At the PBE0@PBE level, Y₄AsO₄Cl [No. 10] (+1% uniaxial strain along [010]) shows a calculated direct gap E_g,dir of 2.777 eV.